First-principles data

ordered Ba0.5Sr0.5HfAu2Bi2 in R3m, No. 160 by DFT (PBE) → near-Fermi-level density of states (DOS, window half-width ≈ 0.4 eV) 0.488 states/eV per atom
N6Sc5Y in P-3m1, No. 164, biaxial ε_∥ = -1.2%, (0001) plane by PET-OMAD-S (machine-learned potential) → mean atomic volume 11 Å^3/atom
MnFePdNi in P4mm, +1.12% shear strain between [100] and [001] by DFT (PBEsol) → mean nearest-neighbour (NN) spacing 2.513 Å, shortest Ni nearest-neighbour distance 2.462 Å, longest center-to-vertex distance in the Ni coordination polyhedron 2.670 Å
ILi in P63mc, No. 186 by DFT (PBE) → static k value 5 [expt.: ILi (Fm-3m): static permittivity 16.85]